| Crystal | Symmetry | System | Functional | Result |
|---|---|---|---|---|
| Ga2 S2 Te1 | Cc, #9 | - | DFT-HSE06 | average volume per atom 25.4 Å³/atom |
| Pb4 S3 Se1 | R-3m, #166 | - | DFT-r2SCAN | computed energy gap 0.68 eV |
| Al1 Gd3 O1 | Pm-3m, #221 | (221)-oriented surface | r²SCAN+rVV10 | work function 3.22 eV |
| Er1 O4 Sb1 | P-1, #2 | - | DFT-r2SCAN | theoretical density 7.98 g/cm³; energy above the convex hull of competing phases -89 meV/atom |